Calculated properties

PBEsol run on Ru7B3 (space group P63mc), r2SCAN structure finished: product ρλ of resistivity and mean free path (constant mean free path, along a) = 16.6 ×10⁻¹⁶ Ω m², product ρλ of resistivity and mean free path (constant mean free path, along c) = 11.8 ×10⁻¹⁶ Ω m², product ρλ of resistivity and mean free path (constant mean free path, from the conductivity's mean over directions) = 14.6 ×10⁻¹⁶ Ω m²
transition-state theory on HSE06-D3(BJ)//r²SCAN+rVV10 run on amorphous Si₃N₄ with 4.3 NH₂ and 4.3 NH per 100 Å² of surface, reaction Hacac → acac* + H* (by O-H scission, opening one of the surface's Si-N bonds; Hacac = acetylacetone (enol)), in-plane cell area 1.16 nm², pressure of the gas 10 Pa (remark: r2SCAN+rVV10 missed its lab check on sticking probabilities; its edge-sharing tetrahedra may be unusually reactive; one patch of a glass that a learned potential made; the product can fall back, so it assumes a further step that takes 1 s; the slab has a lower form; with estimated vibrations) finished: log10 of the net rate per site in s⁻¹, ignoring competing reactions (150 °C) = -7.8, log10 of the net rate per site in s⁻¹, ignoring competing reactions (250 °C) = -9.1, log10 of the net rate per site in s⁻¹, ignoring competing reactions (350 °C) = -10.0, log10 of the net rate per site in s⁻¹, ignoring competing reactions (450 °C) = -10.7
r²SCAN+rVV10//rev-vdW-DF2 run on BF adsorbed on the Pt(111) surface (remark: the same calculation in rev-vdW-DF2 missed its lab check) finished: formation energy (against BH3(g), HF(g) and H2(g)) = -3.77 eV
r²SCAN+rVV10 run on adsorbate-free (010) face of NiSi (Miller indices referred to the Pnma cell with b shortest), reaction Ru(tmm)(CO)3 → Ru(tmm)(CO)2* + CO* (Ru(tmm)(CO)3 = tricarbonyl(trimethylenemethane)ruthenium) at a full inhibitor layer of aniline (bound by aniline → C6H6N* + H*; 2.7 per nm²), A = 1.13 nm² per cell (remark: not checked against measurements; from a constrained structure, not a true saddle; the slab has a lower form) finished: transition-state energy (relative to the separated reactants) = 0.32 eV, activation barrier (from the adsorbed state) = 1.13 eV, shift of the transition-state energy by the inhibitor (inhibited less uninhibited surface, each at its best site) = 1.80 eV
LAK + Landauer transport run on fcc Rh Σ5 (210)[001] symmetric tilt grain boundary with S segregant, interstitially segregated, 3.1 solute atoms per square nanometre (remark: the same calculation in r2SCAN missed its lab check on pure metals' clean boundaries; the solute changed the boundary's structure; may not be converged) finished: specific resistance added to the clean boundary's = 0.133 fΩ m², specific resistance = 0.434 fΩ m², mean electron reflection probability = 50.7 %, Landauer conductance per area = 1.168 ×10¹⁵ S/m²
r²SCAN run on added Pb atom in a-SiCN:H (H content 39 at.%), q = +1, average of the lowest-energy sites of the cells (remark: the glass is a bond-switching model; charge or spin leaves the guest in some cells) finished: Bader charge of Pb = 0.77 e, net spin moment = 1 μB
optB88-vdW on rev-vdW-DF2 geometries run on (0001) face of α-quartz (SiO₂) carrying 9.7 geminal silanol groups per square nanometre, ordered monolayer of the aminosilane C6H17NSi (O-H* + R-SiMe2(NMe2) → O-SiMe2R* + HNMe2, R = ethyl), grafting density 3.25 molecules/nm², 2 per simulation cell (remark: not checked against measurements) finished: reaction energy per molecule (from the uncoated surface and the gas, negative if favourable) = -0.57 eV
PBEsol (partly with r²SCAN force constants) + T-matrix and Boltzmann transport run on wurtzite GaN (space group P63mc), Rh on Ga's site, charge +2, no free-carrier scattering, 1e20 defects/cm³, averaged over directions (remark: the same calculation in r2SCAN missed its lab check on dopants that give free carriers; the defect's scattering is probably a little low; from a small supercell, whose images affect the defect strongly) finished: lattice thermal conductivity at 300 K (with only the defect's force-constant change) = 143 W/(m K)
r²SCAN+rVV10 run on amorphous MoO₃ with 4.1 OH/nm² (model of the native oxide on Mo), reaction Ru(EtCp)(NC4H4) → C11H12NRu* + H* (by C-H scission; Ru(EtCp)(NC4H4) = (ethylcyclopentadienyl)(pyrrolyl)ruthenium), A = 1.46 nm² per cell (remark: not checked against measurements; one patch of a glass that a learned potential made) finished: reaction energy (from the separated reactants to the adsorbed products) = -0.99 eV
r²SCAN+rVV10 run on a free-standing (100) film of 6 cation layers cut from polar orthorhombic (Pca21) Hf0.5Zr0.5O2, polar axis c, Hf and Zr in alternate planes, with 2 NH3 taken up on each face per 26 Å² cell (remark: the same calculation in HSE06 missed its lab check; sensitive to the arrangement of H; the k-mesh can miss a band edge) finished: ionisation energy (from the bulk band edge, polarization's positive face) = 4.14 eV, ionisation energy (from the bulk band edge, polarization's negative face) = 4.86 eV
HISS run on V_O–2F complex near the interface of a-SiO₂ on a-InGaZnO₄, at a depth of 1.3 Å in amorphous InGaZnO₄ from interface 1 (remark: one site in one model; a lower structure may be missing; not checked against measurements) finished: binding energy (positive if bound) relative to 2 free F atoms (Fermi level at the VBM of amorphous InGaZnO4) = 2.87 eV, binding energy (positive if bound) relative to 2 free F atoms (Fermi level at mid-gap of amorphous InGaZnO4) = 6.42 eV
PBEsol run on B2 AlNi (space group Pm3̄m, cubic), Ir on the Ni site (Ir(Ni)) (remark: not checked against measurements) finished: isotropic principal value of the elastic dipole (positive if it expands the crystal) = 4.7 eV
r²SCAN on r²SCAN+rVV10 geometries run on 0.25 ML O(hcp)/Ru(0001)-(2×2), surface O atom (bonded to 3 Ru, and to Ga of the adsorbate; level with the adsorbate-free surface's top heavy atom) beside intact adsorbed GaMe3, θ = 0.99 nm⁻² (remark: at best metastable, as a reacted form is lower) finished: Bader charge of O (ground state) = -1.00 e, Bader charge of O (with the core hole, counting its charge) = -0.72 e
r²SCAN with half a core hole run on a-InGaZnO₄ obtained at a quenching rate of 270 K ps⁻¹, O atom (neighbours Ga at 1.80 Å (which has 4 O), Ga at 1.88 Å (5 O), In at 2.05 Å (6 O)), melt-quench model no. 4, without defects, 1 eV smearing, energy calibration from the experimental ZnO peak position (remark: such values missed their lab check; a learned potential made the glass) finished: onset of the O K-edge absorption (where the cross-section reaches 0.25 Mb) = 533.02 eV, centroid of the O K-edge absorption (over 528 to 548 eV) = 539.39 eV, peak energy of the O K-edge absorption (1st of 3 peaks) = 536.5 eV, peak energy of the O K-edge absorption (2nd of 3 peaks) = 540.2 eV, peak energy of the O K-edge absorption (3rd of 3 peaks) = 546.6 eV
LC-ωPBE-D3(BJ)/SMD//B3LYP-D4 run on aqueous hydrolysis of the Si–O bond in the Ti silicate model cluster Si(OH)₃-OTi(OH)₃ with the assistance of H₃PO₄, 3 additional explicit H₂O, etchant at 1 mol L⁻¹, associative reaction path (remark: this method missed its lab check; includes the metal's uptake of water; the metal may hold too few waters; forms with a further bridge, which can be much lower, were left out) finished: Gibbs energy of the reactant complex relative to the separated reactants (25 °C) = 7.6 kJ/mol, Gibbs energy of the first intermediate relative to the separated reactants (adduct, 25 °C) = 55.7 kJ/mol, Gibbs energy of the second transition state relative to the separated reactants (H transfer, 25 °C) = 82.3 kJ/mol, Gibbs energy of the second intermediate relative to the separated reactants (adduct, 25 °C) = 78.3 kJ/mol, Gibbs energy of the third transition state relative to the separated reactants (Si-O breaks and H transfer, 25 °C) = 79.9 kJ/mol, Gibbs energy of the product complex relative to the separated reactants (25 °C) = 28.4 kJ/mol
DD-PBE0 on r²SCAN geometries run on an extra La atom in amorphous Al2O3, charge +3, Fermi level at mid-gap, mean over cells' lowest sites (remark: not checked against measurements; a learned potential made the glass; the glass settled further in some cells) finished: solution energy (against a free La atom) = -8.40 eV
r²SCAN+rVV10 run on bare Cu(111), reaction [C6H6N]* + HfCp2Cl2 → Cl* + [C6H6N]Hf(C5H5)2Cl (HfCp2Cl2 = dichlorobis(cyclopentadienyl)hafnium) at a full inhibitor layer of aniline (bound by aniline → C6H6N* + ½ H2; 5.4 per nm²), less one molecule per cell,, 1.48 nm² cell (remark: a surface atom is drawn up, over an unknown barrier; an inhibitor lifts off the surface, over an unknown barrier; an unconfirmed saddle) finished: Bader charge of the reacting Cu atom at the transition state = 0.63 e, Bader charge of the reacting N atom at the transition state = -1.26 e, Bader charge of the reacting Hf atom at the transition state = 2.26 e, Bader charge of the reacting Cl atom at the transition state = -0.67 e
LAK + Landauer transport run on the fcc Cu(111) / 3 atomic planes of hcp Ti(0001) / 7 atomic planes of N-terminated rock-salt TiN(111) / fcc Cu(111) junction, listed from the bottom up, matched at 13:9:9:13 surface cells, strained by up to 2.1%, each crystal's close-packed rows turned from the last one's by 14° then 0° then 14°, the two leads aligned (remark: the same calculation in r2SCAN missed its lab check on sharp joins of pure metals; an idealized interface) finished: specific resistance = 4.33 fΩ m², mean electron reflection probability = 82.9 %, Landauer conductance per area = 0.1913 ×10¹⁵ S/m²
rev-vdW-DF2 run on H transfer from adsorbed cyclo[CH(SiH₃)CHCHCHCH] to the Si-terminated IrSi(011) surface (indexed with b < a < c) to form adsorbed cyclo[CH(SiH₂)CHCHCHCH] (remark: not checked against measurements) finished: reaction energy (each species adsorbed separately) = -1.43 eV
r²SCAN run on a-GaZnO (Ga:Zn = 1:1), Ga atom (neighbours O at 1.83, 1.83, 1.86 and 1.87 Å; nearest metal Zn at 3.12 Å; 4.72 Å from the defect) at an O vacancy (charge +1; the missing O was bonded to 2 Ga and 2 Zn; nearest metals Ga at 1.9 Å, Zn at 1.9 Å, Zn at 2.5 Å, Zn at 3.0 Å and Ga at 3.1 Å) (remark: a learned potential made the glass; this form is never the stable one in HSE06) finished: net s spin on the atom (in its PAW sphere) = 0.007 electrons, net p spin on the atom (in its PAW sphere) = 0.006 electrons, net d spin on the atom (in its PAW sphere) = 0.001 electrons
r²SCAN + harmonic transition-state theory run on Al₃Sc (space group Pm3̄m, cubic), interstitial F (Fᵢ) diffusion, HF and H₂ partial pressures of 1 bar each, dilute-solution approximation, compound formation neglected (remark: not checked against measurements) finished: log10 of the permeability in atoms/(m s) (100 °C) = 1.1, log10 of the permeability in atoms/(m s) (400 °C) = 8.8, log10 of the permeability in atoms/(m s) (800 °C) = 12.4
RPBE//rev-vdW-DF2 run on reaction H2* → 2 H* on Mo(110) precovered with 2.3 PhEt per nm², 1.75 nm² cell, PhEt: ethylbenzene (remark: the clean surface's cell may differ in width) finished: energy of the transition state less that on the clean surface, both relative to the gas = -0.05 eV
ωB97M-V//ωB97X-D3(BJ) run on gaseous PtBr(CO), name: bromo(carbonyl)platinum finished: Br 4p share of the orbital emptied by vertical ionization = 83 %, Pt 5d share of the orbital emptied by vertical ionization = 12 %, root-mean-square radius of the orbital emptied by vertical ionization = 1.8 Å
optB88-vdW//rev-vdW-DF2 run on SiH2I adsorbed on Ru/Si-terminated CsCl-type RuSi(110) precovered with 6.2 CO per nm², in-plane cell area 0.97 nm² (remark: the same calculation in rev-vdW-DF2 missed its lab check on clean surfaces) finished: formation energy (against SiH4(g), HI(g) and H2(g)) = -1.83 eV, change in adsorption energy from the clean surface (positive if weaker) = 0.44 eV
r²SCAN+rVV10 run on clean Si0.75Ge0.25(001)-2×1, band of the scissor of SiH2 bonded to Si (mixed with the scissor of SiH2 bonded to two Si; one mode per cell) at the reacting site after the step Si2H6(g) → Si2H5* + H* (at the two atoms of one dimer (bare Si and bare Si)), 2.4 nm² cell (remark: the product may have lower forms) finished: harmonic wavenumber = 896 cm-1, harmonic wavenumber with D in place of H = 648 cm-1
r²SCAN-D4//ωB97X-D3(BJ) run on electron-induced loss of a singly charged chlorine cation from gas-phase ZrCl₃Br leaving neutral ZrCl₂Br and 2 free electrons (remark: not checked against measurements) finished: thermochemical threshold energy at 0 K = 17.97 eV
ωB97M-V/SMD//B3LYP-D4 run on aqueous cleavage of the Hf-O bond of Hf(OH)3-OY(OH)2(H2O) (a cluster model of doped or mixed HfO2) by HF2⁻, extra explicit waters: 3, etchant: 1 M, path: new group binds to the metal first (remark: this method missed its lab check; the change with temperature is unreliable; rough, as its top isn't a saddle; the metal has fewer neighbors than in many solids, so may react far more easily than its film; the metal may hold too few waters; ωB97M-V's barriers on metals are below measured ones; forms with a further bridge, which can be much lower, were left out) finished: Gibbs energy barrier at 80 °C (largest rise from the reactants or any minimum reached first) = 53.7 kJ/mol, log10 of the Eyring rate per bond in s⁻¹ (80 °C, 1 mol/L of etchant) = 4.9
PBEsol run on W (space group Im-3m), kink in the step along [001] on the (110) surface, unreconstructed, from the vicinal (10 5 -1) surface with kinks 7.9 Å apart and terraces 6.7 Å wide, for the W atom with 9 neighbours within 3.28 Å finished: outward displacement from the bulk site (normal to the vicinal surface) = -0.12 Å, mean change in its bond lengths from the bulk = -2.1 %, centre of its occupied d states (relative to the Fermi level) = -2.32 eV
r²SCAN+rVV10 on rev-vdW-DF2 geometries run on bare (101)-oriented anatase TiO₂ substrate, ordered monolayer of the carboxylic acid C3H6O2 (R-COOH → RCOO* + H*, R = ethyl, H* on a surface anion), grafting density 3.45 molecules/nm², 2 per simulation cell (remark: not checked against measurements) finished: reaction energy per molecule (from the uncoated surface and the gas, negative if favourable) = -1.58 eV
r²SCAN+rVV10 run on V adatom on freestanding h-BN (monolayer) with a four-atom pore, made by removing one N and its three neighbours, with all 6 rim atoms replaced by O, adsorbed state, 68-atom supercell of the sheet finished: highest filled level relative to the vacuum (on the atom's side) = -2.39 eV, lowest empty level relative to the vacuum (on the atom's side) = -1.64 eV
HSE06 on r²SCAN+rVV10 geometries run on Al-doped polar orthorhombic (Pca2_1) Hf₀.₅Zr₀.₅O₂ with Al on 6.25% of cation sites, compensating vacancies on 1.56% and uncompensated vacancies on 3.12% of the O sites, zero pressure, single Hf₁₅Zr₁₅Al₂O₆₁ SQS realization, uniform (no nucleation or domain walls) switching via Pbcm with through-plane O displacement past the cations (remark: not checked against measurements) finished: switching barrier = 169.9 meV per formula unit
HISS run on 4H-SiC (space group P63mc), interstitial Ag, net spin 1 μB at charge +2 and 0 μB at charge +1, in a metastable form at charge +1 (remark: such values missed their lab check) finished: emission width at 0 K (electron capture at charge +2) = 0.40 eV, emission width at 0 K (hole capture at charge +1) = 0.38 eV